{"compound": "Si(111) covered by 1 ML F (one per top Si atom)", "system": "etch step (*Si)2SiF2 + HF(g) → (*Si)SiF3 + *SiH (HF breaking the Si-Si back bond; once the site has reacted with 1 F2), 1.15 nm² slab cell", "method": "rev-vdW-DF2//r2SCAN+rVV10", "remark": "not checked against measurements; an adsorbed atom starts beneath the surface", "adsorption energy before reaction (negative if bound) [eV]": -0.15, "reaction energy (from the separated reactants to the product, at the best site found) [eV]": -1.08}
{"compound": "α-cristobalite SiO2(101) with 4.9 single silanols per nm²", "system": "etch step (*O)2SiF2 + COF2(g) → (*O)SiF3 + *OCOF (COF2 breaking the Si-O back bond; once the site has reacted with 1 HF), 1.63 nm² cell", "method": "RPBE//r2SCAN+rVV10", "remark": "not checked against measurements", "adsorption energy before reaction (negative if bound) [eV]": 0.01, "reaction energy (from the separated reactants to the product) [eV]": 0.56, "reaction energy (from the separated reactants to the product, at the best site found) [eV]": 0.14}